First-principles data

Calculations on LiIr(SO₄)₂ [No. 12] with DFT (r2SCAN) yield an ε_∞ of 3.30, a frequency of the lowest Γ-point optical mode of 110 cm^-1, an ω_max(Γ) with LO–TO splitting of 1333 cm^-1, a lowest polar phonon frequency of 132 cm^-1 and a birefringence in the static limit of 0.97.
Calculations on Li4PdHg2Cd [I4/mmm] with DFT (r2SCAN) yield a magnetic moment per atom of 0.00 μB per atom.
With at 0 K, r2SCAN, we obtain for ordered Rb₀.₅Na₀.₅NbO₃ [No. 99] a largest linear electro-optic coefficient at constant strain of 27.94 pm/V, a maximum clamped electro-optic figure of merit n³r of 219.1 pm/V and a clamped n³r/ε in the optimal direction (ε parallel to the applied field) of 7.20 pm/V.
With DFT (r2SCAN), we obtain for KCu₄S₃ (potassium copper sulfide) [No. 123] a smallest principal value of the phonon-limited resistivity tensor at room temperature of 59.69 μΩ·cm, an electrical resistivity anisotropy ratio (max/min) of 5.58, an electrical resistivity due to phonon scattering at 77 K, calculated with Ziman's formula and the r2SCAN functional of 15.52 μΩ·cm, a r2SCAN relative temperature coefficient of the electron-phonon resistivity, d(ln ρ)/dT, at room temperature of 0.35 % per K, a τ_Drude (300 K, r2SCAN) of 12.4 fs and a r2SCAN plasma frequency of 2.19 eV.